Formula	Space group	Case	Theory	Remark	Magnetic moment [μB per atom]
monoclinic In2Ni2Au7	C2/m	using the Au7Ag2In2 cell parameters	LDA	-	0.1
rhombohedral TiMnBr6	R-3	-	PBEsol	-	0.6
tetragonal AlPt12Fe3	P4/mmm	-	HISS	not the ground state	1.1
monoclinic CoSr2B2O6	C2/m	ε_biax = -1.5% in the (001) plane	r2SCAN	-	0.3